Crystal  Symmetry  Method  Remark  Bulk modulus divided by modulus of rigidity  Longitudinal elastic wave velocity (v_l) [km s⁻¹]  Shear wave velocity [km s⁻¹]  Average elastic wave velocity v_m [km s⁻¹]  Θ_D [K]  Minimal lattice thermal conductivity (k_min) [W m⁻¹ K⁻¹]
Zr3Ti3SiAs2  P-62m  r²SCAN  metallic, and in good metals electrons carry most of the heat  1.62  6.54  3.81  4.22  483  1.2